formula	system	theory	⟨r(Ta–O_alc)⟩ [Å]	mean length of the Ta–O bonds to the ligand's carboxyl donors [Å]	mean Ta–N_amine distance [Å]	mean Ta–O(hydroxo) distance [Å]	⟨r(Ta–OH2)⟩ [Å]	nHB donated to outer-shell waters
aqueous [Ta(C6H10NO4)(OH)2(H2O)]	pentagonal bipyramidal, singlet, ligand bound by 2 alcohol O, 1 amine N and 1 carboxyl O; ligand, in any protonation state: bicinate	B3LYP-D4/C-PCM with 12 explicit outer waters	1.988	2.142	2.400	1.981	2.201	4